{"compound": "stack of ZrO₂ (monoclinic, (010) orientation) between TiN(001) electrodes with its oxygen content raised by 5.5 atoms/nm²", "system": "Ti atom (bonded to 1 O at 2.05 Å and 5 N at 2.08 to 2.15 Å; bonded to the added O; 4.2 Å into the electrode from the electrode's other outer plane) at interstitial O (2.4 Å into the electrode from the electrode's outer plane) in a stack", "method": "r²SCAN", "remark": "one small model of the interface; includes a wider rearrangement of the stack; atoms move off their sites", "ground-state net Bader charge on the titanium atom [e]": 1.87}
{"compound": "hydroxylated monoclinic ZrO2(001), with 7.5 bridging OH per nm²", "system": "Ti atom (in C9H21O3Ti; bonded to 3 O, and to 3 O of the surface) of the adsorbed product of the step O-H* + Ti(OiPr)4 → O-Ti(OiPr)3* + iPrOH, coverage 0.93 per nm²", "method": "r2SCAN on r2SCAN+rVV10 geometries", "remark": "the product may have lower forms", "net Bader charge of the titanium atom in the ground state [e]": 2.30, "Q_Bader of Ti (final state, incl. core-hole charge) [e]": 2.08, "increase in the adsorbate's Bader electron population with the core hole (an overestimate of the charge transfer)": 0.44}
{"compound": "stack of HfO₂ (monoclinic, (010) orientation) between TiN(001) electrodes with its oxygen content raised by 7.5 atoms/nm²", "system": "Ti atom (bonded to 6 N at 1.96 to 2.34 Å; bonded to the added N; 0.3 Å into the electrode from the electrode's outer plane) at N on O's site (1.5 Å into the monoclinic HfO2(010) from the electrode's outer plane) in a stack", "method": "r²SCAN", "remark": "one small model of the interface; includes a wider rearrangement of the stack", "ground-state net Bader charge on the titanium atom [e]": 1.95}
{"compound": "interstitial Ti in amorphous Ga₂O₃", "system": "+4 charge state, average over supercells", "method": "r²SCAN", "remark": "a learned potential made the glass", "Bader net charge q_B of Ti at the top of the migration barrier [e]": 2.24, "total magnetization at the diffusion saddle point [μ_B]": 0.0, "d_min(Ti–X), X = any atom, migration saddle point [angstrom]": 1.77, "transition-state strain energy of the glass matrix for migration [eV]": 10.91}
{"compound": "clean anatase TiO₂(101)", "system": "surface Ti atom (bonded to 5 O, and to O of the adsorbate; 0.7 Å below the adsorbate-free surface's top heavy atom) beside intact adsorbed H2O2, surface coverage 0.86 nm⁻²", "method": "r2SCAN on r2SCAN+rVV10 geometries", "net Bader charge of the titanium atom in the ground state [e]": 2.30, "Q_Bader of Ti (final state, incl. core-hole charge) [e]": 2.10}
{"compound": "4H-SiC", "space_group": "P63mc", "system": "Ti on Si's site next to interstitial F, 4H polytype, charge +1, on the Si site with 4 C at 1.88 to 1.89 Å, atom: Ti with 1 F at 1.86 Å, 4 C at 1.99 to 2.11 Å and 3 Si at 2.55 Å, part of the defect", "method": "r²SCAN", "net Bader charge on Ti in the ground state [e]": 1.75}
{"compound": "one Ti atom on free-standing monolayer 1H-MoS₂ with one S vacancy in the top face, under 4% biaxial tensile strain", "system": "adsorption site on approach from below", "method": "r2SCAN+rVV10", "net Bader charge of Ti [e]": 1.41, "Hirshfeld atomic spin moment, Ti [μ_B]": 1.29, "net spin moment [μ_B]": 4, "r_min(Ti–S) [angstrom]": 2.25, "r_min(Ti–Mo) [angstrom]": 3.12}
{"compound": "bare (0001)-oriented titanium surface", "system": "surface Ti atom (bonded to 9 Ti, and to C and O of the adsorbate; level with the adsorbate-free surface's top heavy atom; one of 3 alike) beside the adsorbed product of the step CoCp(CO)2 → Co(C5H5)(CO)* + CO*, surface coverage 0.84 nm⁻²", "method": "r2SCAN on r2SCAN+rVV10 geometries", "remark": "the product may have lower forms", "net Bader charge of the titanium atom in the ground state [e]": 0.21, "Q_Bader of Ti (final state, incl. core-hole charge) [e]": -0.34, "initial-state ΔBE(Ti 2p3/2) range across like atoms (max − min) [eV]": 0.14}